Simulation summary

Crystal, Functional, Remark, Binding energy [meV/Å²], Spacing [Å], Interface dipole [eV]
WTeS on Cu2WS4, r2SCAN+rVV10, -, 14.5, 3.23, -0.00126
vertical LaOBr/PdS2 heterostructure of monolayers, r2SCAN+rVV10, -, 11.6, 3.36, -0.0739
vertical CaI2/ZrNCl heterostructure of monolayers, r2SCAN+rVV10, -, 9.46, 3.62, 0.0166
vertical PbI2/GaSe heterostructure of monolayers, r2SCAN+rVV10, -, 9.81, 3.67, -0.0242
vertical PtTeS/BiClTe heterostructure of monolayers, r2SCAN+rVV10, -, 13.5, 3.42, 0.271
vertical InOBr/WSSe heterostructure of monolayers, r2SCAN+rVV10, -, 12.8, 3.52, 0.0125
vertical GaSe/BiBrTe heterostructure of monolayers, r2SCAN+rVV10, -, 11.6, 3.65, -0.0228
vertical MoxW1−xTe2 (x = 0.75)/SnS2 heterostructure of monolayers, r2SCAN+rVV10, "unreliable, as it has next to no gap", 14.7, 3.65, -0.0909
vertical PtSeTe/ZrS2 heterostructure of monolayers, r2SCAN+rVV10, "unreliable, as it has next to no gap", 14.8, 3.50, -0.336
vertical WTeS/WS2 heterostructure of monolayers, r2SCAN+rVV10, -, 17.9, 3.37, 0.0250
vertical PtTe2/MoxW1−xSe2 (x = 0.5) heterostructure of monolayers, r2SCAN+rVV10, -, 15.8, 3.65, 0.0165
vertical PbO/HfS3 heterostructure of monolayers, r2SCAN+rVV10, -, 13.2, 3.57, -0.223